DFT results

r²SCAN+rVV10 run on non-crystalline HfO2 with 6.7 surface OH groups per square nanometer, MoO2Cl2 adsorbed on a full inhibitor layer of butanethiol (bound by BuSH + OH* → C4H9S* + H2O; 3.3 per nm²), 1.19 nm² periodic slab model (remark: one patch of a glass that a learned potential made) finished: nearest-neighbor distance from the molecule's Cl to surface H = 2.26 Å, nearest-neighbor distance from the molecule's O to surface H = 1.78 Å, minimum interatomic distance between Mo of the adsorbed molecule and S of the inhibitor layer = 2.53 Å, z(Mo, precursor) − z(top heavy atom, undisturbed layer) = -1.9 Å, net Bader charge of the adsorbed molecule = -0.34 e
ωB97X-D3(BJ) run on gaseous WEtF5⁻, doublet, anion of: ethylpentafluorotungsten finished: θ_max(F–W–F) = 177 deg
rev-vdW-DF2 run on AlH3(N(CH3)3) adsorbed on Al/Ni-terminated NiAl(110) precovered with 6.4 Cl per nm², periodic surface cell of 0.94 square nanometres (remark: the layer rearranges into a higher form than its reference, and a lower one may exist; the search may have missed a lower arrangement of the layer) finished: total net Bader charge summed over the adsorbate atoms = 0.48 e, adsorption-induced work function change = -1.53 eV, highest unscaled harmonic adsorbate frequency ω_max = 3066 1/cm
RPBE//rev-vdW-DF2 run on formation of MoNCl2* and Cl* from MoNCl3* on the Mo/N-terminated β-Mo2N(001) slab finished: activation barrier relative to the adsorbed reactant = 0.18 eV
PBEsol ΔSCF on r²SCAN+rVV10 geometries run on bare (100)-oriented silicon surface with asymmetric dimers in a primitive (2×2) pattern, O atom (bonded to C; O-C 1.18 Å) of intact adsorbed Co(CO)3(NO), surface concentration Γ = 0.85 nm⁻² (remark: its lab check passed, but had no case like this; less sure, as electrons probably drifted into a level that the hole pulls down) finished: O 1s XPS binding energy referred to the vacuum level of the surface before adsorption and calibrated to a single measured peak = 536.70 eV
CCSD(T)//ωB97X-D3(BJ) run on gas-phase dissociative electron attachment e⁻ + SiMe(NEt2) → Si(NEt2) + CH3⁻ (remark: not checked against measurements) finished: thermochemical reaction threshold ΔE(0 K) = 3.02 eV
PBEsol ΔSCF on r²SCAN+rVV10 geometries run on pristine Ir(111), C atom (bonded to 3 H and N; one of 8 alike) of intact adsorbed Sn(NMe2)4, surface concentration Γ = 0.98 nm⁻² (remark: not checked against measurements; partly dissociated, with a bond stretched by over 18%; at best metastable, as a reacted form is lower; a charge-transfer final state, so the main line may lie higher) finished: work-function-corrected C 1s binding energy shift (adsorbate-free surface Φ added) from C bonded to 3 H and N in tetrakis(dimethylamido)tin(IV) vapour = -0.25 eV
ωB97M-V/SMD//B3LYP-D4 run on Ge-O bond breaking by HCl(aq) in GeO2 modeled as a GeCl(OH)2-OGeH3 cluster, 3 additional explicit water molecules, 1 M preassociated etchant, associative pathway (remark: this method missed its lab check) finished: Δ‡G at 25 °C (greatest increase from the reactants or any preceding local minimum) = 32.4 kJ/mol, log10 of the Eyring rate constant per bond (s⁻¹) at 25 °C and 1 M preassociated etchant = 7.1
PBEsol on HSE06 geometries run on low quartz (silica), Mg replacing Si complexed with As replacing Si, charge 0, spin 1/2, about C1 symmetry, nucleus: As with 4 O at 1.62 to 1.70 Å, part of the defect, 4.19 Å from the atom with the most spin (remark: HSE06, which gave the structure, may spread the hole too far) finished: ⁷⁵As nuclear quadrupole coupling constant = -80.0 MHz, ∫(ρ↑ − ρ↓) dV over the atom's Voronoi cell = 0.000 electrons
LDA run on polar orthorhombic (Pca21) ZrO2 with Ce on 6.25% of the cation sites, biaxially strained (-2%) (111) film, one Zr30Ce2O64 special quasi-random supercell, monodomain state, direction 1 the long axis and direction 3 the polar axis, with P measured from fluorite (remark: not checked against measurements) finished: stress-form piezoelectric constant (e33) = -2.54 C/m2, stress-form piezoelectric constant (e31) = -0.86 C/m2, stress-form piezoelectric constant (e32) = -1.93 C/m2, stress-form piezoelectric constant (e15) = -0.05 C/m2, stress-form piezoelectric constant (e24) = 0.85 C/m2
r²SCAN+rVV10 run on antipolar Pbca ZrO2 with a cation-site Sn fraction of 3.12% and an uncompensated O-site vacancy fraction of 1.56%, fully relaxed, single Zr31SnO63 SQS finished: Bader charge of Sn (average) = 1.48 e, Bader charge of Zr (average) = 2.69 e, Bader charge of O (average) = -1.34 e
r²SCAN run on Pd3Si-terminated Fe2P-type Pd2Si(0001) / 4 atomic planes of hcp Ru(0001) / Pd3Si-terminated Fe2P-type Pd2Si(0001) junction, bottom layer first, near-coincidence cell with 3, 19 and 3 surface unit cells, strain no more than 3.3%, twist angles between neighbouring crystals' close-packed directions θ1 = 3°, θ2 = 3°, parallel lead orientations (no twin) (remark: an idealized interface; a lower structure may exist) finished: sum of net atomic Bader charges in the bottom Pd2Si per unit area = 0.3 e/nm², σ_Bader(Ru) = -0.6 e/nm², net Bader charge per unit area of the upper Pd2Si = 0.3 e/nm²
transition-state theory on rev-vdW-DF2//r²SCAN+rVV10 run on non-crystalline Al2O3 with 7.2 surface OH groups per square nanometer, reaction Mo(CO)6 → Mo(CO)5* + CO at a full inhibitor layer of (dimethylamino)trimethylsilane (bound by SiMe3(NMe2) + H* → SiC3H9* + C2H7N; 2.7 per nm²), less one molecule per cell,, 1.11 nm² supercell, gas pressure 10 Pa (remark: not checked against measurements; one patch of a glass that a learned potential made; the slab has a lower form; with estimated vibrations) finished: log10 of the site-normalised net rate (s⁻¹) at 150 °C, parallel reactions not considered = -11.5, log10 of the site-normalised net rate (s⁻¹) at 250 °C, parallel reactions not considered = -9.5, log10 of the site-normalised net rate (s⁻¹) at 350 °C, parallel reactions not considered = -8.2
harmonic transition-state theory on r²SCAN+rVV10//rev-vdW-DF2 run on surface reaction CHCHCHCHC(ads) + O(ads) → CHCHCCHC(ads) + OH(ads) on Co(0001) (remark: the same calculation in rev-vdW-DF2 missed its lab check on barriers; its magnetic state may differ from rev-vdW-DF2's) finished: log10 of the forward rate constant in s⁻¹ at 200 °C, per site at unit coverages = 1.9, log10 of the forward rate constant in s⁻¹ at 300 °C, per site at unit coverages = 3.9, log10 of the forward rate constant in s⁻¹ at 400 °C, per site at unit coverages = 5.3, common logarithm of the rate constant of the back reaction in s⁻¹ per site, at 300 °C and unit coverages = 5.5
r²SCAN run on amorphous In-Ga-Zn-O (In:Ga:Zn = 1:2:1), O atom (bonded to 1 In, 1 Ga and 1 Zn; 3.06 Å from the defect) at an O vacancy holding two H (charge 0; as two H on metals; the missing O was bonded to 1 In, 2 Ga and 1 Zn; nearest metals Ga at 1.8 Å, Ga at 2.1 Å, In at 2.1 Å, Zn at 2.6 Å and Zn at 3.6 Å) (remark: such values missed their lab check; a learned potential made the glass) finished: oxygen-17 quadrupolar coupling C_Q = 5.06 MHz, quadrupolar asymmetry = 0.71
vdW-DF2 run on tBuOH adsorbed on bare W(110), non-dissociative adsorption, θ = 0.88 nm⁻² finished: shortest bond from adsorbate O to surface W = 2.34 Å